First-principles data

Crystal  Space group  System  Theory  Shortest Zn–S bond length at peak stress among bonds present in the unstrained crystal [Å]  max. Zn-S interatomic distance at max. stress (zero-strain neighbor list) [Å]
ZnS  P63mc  wurtzite structure, in tension along [0001], other stresses relaxed  r²SCAN  2.35  2.62